DFT results

| Crystal | Symmetry | System | Functional | Remark | Result |
|---|---|---|---|---|---|
| In2GaP2Sb | I-4m2 | (100) surface, 10.5 Å film | HSE | - | ionization energy 4.9 eV |
| NpSi | Cmcm | (001) surface, 6.8 Å film | HSE | - | density of states within about 0.2 eV of the Fermi level 0.815 states/eV per atom |
| SrHgO2 | #166 | (10-10) face, 11.0 Å thick | r²SCAN | - | surface energy 1.1 J/m2 |
| NpIr2Si2 | #129 | neutral Ir monovacancy (VIr) (4-fold site), 40 atoms per supercell | TM | not the ground state | density of states within about 0.4 eV of the Fermi level 0.940 states/eV per atom; spin polarisation near the Fermi level 45.21 %; net spin moment of the cell 27.87 μB; largest spin moment on one atom 3.437 μB |
| Ba3ZrRu2O9 | P63/mmc | - | r²SCAN | - | formation energy -2.6 eV/atom |
| Cs2SnBr4I2 | I4/mmm | - | AM05 | doubtful | hole mass (harmonic mean over directions) 1.137 m_e |
| CoPt6In | #47 | Ni at the Co position (NiCo), 1 in every 4 substituted | GGA-PBEsol | - | substitution energy 0.1 eV |
| Pt2Ag3 | - | slab model of the (110) surface, ≈9-Å-thick layer, film plane {210} in the underlying cubic frame | r²SCAN | - | work function 4.7 eV |
| AlB2As3 | #119 | - | HSE12s | - | calculated smallest direct gap 1.399 eV |
| RbMo3Se3 | P63/m | (0001) surface, 8.9 Å film | GGA-PBEsol | - | ionization energy 4.4 eV |
| Ti3NbS8 | P-3m1 | - | optPBE-vdW | - | volume 20 Å³/atom |
| PdSi2P3 | #44 | S at the P position (SP) (next to 2 Pd and 2 Si), 1 in every 15 substituted | HSE | doubtful: the average over energy may be far from the value at the Fermi level itself, and can even change the other way | density of states within about 0.4 eV of the Fermi level 0.071 states/eV per atom |
| K2SBr3Cl3 | #42 | - | HSE | - | formation energy -0.9 eV/atom |
| ZrTa2Ir9 | #123 | neutral Ir monovacancy (VIr) (site 3 of 4), relative to the pure elements, supercell of 24 atoms | AM05 | doubtful: it includes the strain energy of another functional's geometry | formation energy 3.8 eV |
| WTiSi2C4 | P3m1 | (11-20) surface, 6.3 Å film | HSE | - | calculated band gap 0.5 eV |
| Pt3In7 | #229 | Sn at the Pt position (SnPt), 1 in every 12 substituted | r²SCAN | - | lattice constant a 9.572 Å; mean distance from the doped site to its 9 nearest neighbours 3.025 Å; change in volume per atom 2.173 % |
| Sc6Te2Se | #12 | (010) face, 5.7 Å thick | vdW-DF-cx | - | density of states within about 0.2 eV of the Fermi level 1.171 states/eV per atom |
| UCuSb2 | #129 | - | optB86b-vdW+SOC | - | net magnetic moment 0.5 μB/atom |
| Sr3TaN3 | #63 | - | HSE | - | calculated band gap 1.7 eV |
| Sc2Hf2CoIrCu2 | P-4m2 | - | r²SCAN | doubtful: it includes the strain energy of another functional's geometry | energy of mixing from ScHfIrCu and ScHfCoCu in the F-43m structure 19.05 meV/atom |
| BaYBi | I4/mmm | (100) surface, 9.8 Å film | LDA | - | density of states within about 0.2 eV of the Fermi level 1.205 states/eV per atom |
| BaRhPt2Ga4 | #166 | - | GGA-PBEsol | - | formation energy -0.7 eV/atom |
| Co2AlSi2 | #164 | - | BEEF-vdW | - | density of states within about 0.4 eV of the Fermi level 0.354 states/eV per atom |
| SrPb2Te3 | #12 | Bi at the Pb position (BiPb), 1 in every 10 substituted | HSE | doubtful | substitution energy 1.4 eV |